We ran r2SCAN on HSE06 geometries on substitutional Au on the Ga site in monoclinic gallium sesquioxide (charge -1, spin 1/2, on the Ga site with 6 O at a mean 2.00 Å, about C1 symmetry, nucleus: Ga with 4 O at 1.80 to 1.86 Å, 3.38 Å from the atom with the most spin) and found that its quadrupole coupling eQVzz/h of ⁶⁹Ga is 20.8 MHz and its net spin on the atom (in its Voronoi cell) is 0.004 electrons.